Simulation summary

Within PBEsol, V2CoNiSi2 (P-3m1) (2 + 2 superlattice) is found to have a formation energy of -0.6 eV per atom.
Within PBEsol+SOC, a two-dimensional crystal of PbAt2 is found to have an electron affinity of 4.3 eV.
L12 MnNi3 (Pm-3m) was studied in PBEsol, where its density of states within about 0.4 eV of the Fermi level equals 1.146 states/eV per atom, its spin polarisation near the Fermi level equals 18.39 %, its largest spin moment on one atom equals 3.064 μB, its magnetocrystalline anisotropy (positive for an easy axis) equals 0.000 meV/atom, its magnetocrystalline anisotropy per volume (positive for an easy axis) equals 0.000 MJ/m³ and its orbital moment of the most magnetic element equals 0.017 μB. Experimentally, it has an ordered moment of 3.18 μB (powder, for Mn, ordered, W = 0.905, neutron diffraction) and a magnetic anisotropy constant of 0.03 MJ/m³ (L1_2).
tetragonal MnNiS2 (P-4m2) was studied in PBEsol+DMFT, where its largest lasting moment of a d shell in the paramagnet equals 1.111 μB, its largest instantaneous moment of a d shell equals 2.344 μB and its mass enhancement of the quasiparticles equals 1.863.